Calculations on ordered K$_{1.5}$Na$_{0.5}$CuP [Pm, #6] with r2SCAN shifted to the HSE06 gap yield a computed energy difference ΔE (absorption onset minus band gap) of 0.33 eV, an energy at which direct absorption first reaches 10 per micrometre of 2.26 eV and an ideal solar cell efficiency for a 0.5 μm thick absorber with direct absorption only of 18.5 %.
With r2SCAN shifted to the HSE06 gap, we obtain for RuGe$_{4}$P$_{4}$ [P1, #1] a computed energy difference ΔE (absorption onset minus band gap) of 0.18 eV, an energy at which direct absorption first reaches 10 per micrometre of 2.60 eV, a direct absorption coefficient at 589 nm of 1.1 per μm and an ideal solar cell efficiency for a 0.5 μm thick absorber with direct absorption only of 19.0 %.